compound & case & theory & remark & transition-state energy (relative to the separated reactants) [eV] & activation barrier (from the adsorbed state) [eV] & shift of the transition-state energy by the inhibitor (inhibited less uninhibited surface, each at its best site) [eV] \\
\hline
methylated a-SiO2 slab modeling SiOCH, bearing 2.8 Si-CH3 groups and 1.4 OH groups per nm² & reaction Ru(tmm)(CO)3 → Ru(tmm)(CO)2* + CO (Ru(tmm)(CO)3 = tricarbonyl(trimethylenemethane)ruthenium) at a full inhibitor layer of butanoic acid (bound by nPrCOOH + OH* → C4H7O2* + H2O; 0.7 per nm²), A = 1.45 nm² per cell & r²SCAN+rVV10 & not checked against measurements; an unconfirmed saddle; one patch of a glass that a learned potential made; the slab may have a lower form & 1.19 & 1.75 & -0.01 \\